{"formula": "Ru(0001)-(1×1)-H with H in all fcc hollows", "case": "surface Ru atom (bonded to 2 H and 9 Ru; level with the adsorbate-free surface's top heavy atom) beside reacted O3 (split into H2O2 (with H2 from the slab, on Ru) and O (on Ru)), surface coverage 0.99 nm⁻²", "xc": "r²SCAN+rVV10", "remark": "other products may be lower", "ruthenium–hydrogen bond length [Å]": 1.87, "minimum Ru–Ru bond length [Å]": 2.58, "maximum Ru–Ru bond length [Å]": 2.74}
{"formula": "bare (110) face of RuAl", "case": "surface Ru atom (bonded to H, 6 Al and 4 Ru, and to C and B of the adsorbate; 0.1 Å above the adsorbate-free surface's top heavy atom; one of 2 alike) beside intact adsorbed BMe3, surface coverage 1.00 nm⁻²", "xc": "r²SCAN+rVV10", "ruthenium–hydrogen bond length [Å]": 1.85, "minimum Ru–Al bond length [Å]": 2.58, "distance from Ru to its farthest bonded Al neighbor [Å]": 2.66, "minimum Ru–Ru bond length [Å]": 2.94, "maximum Ru–Ru bond length [Å]": 3.07, "Ru(surface)-C(adsorbate) bond distance [Å]": 2.40}